Calculated properties

HCHO(ad) → HCO(ad) + H(ad) on Cp/Ir(111) (Cp precoverage 1.9 × 10¹⁴ cm⁻²), A = 1.61 nm² | RPBE//rev-vdW-DF2 (remark: not checked against measurements; the layer has a lower arrangement that the search missed) | reaction energy (each species adsorbed separately) -0.64 eV
the reaction N2O* → NO* + N* on Rh(111) precovered with 1.9 (MeCp) per nm², 1.57 nm² cell | optB88-vdW//rev-vdW-DF2 (remark: not checked against measurements) | reaction energy (each species adsorbed separately) -1.65 eV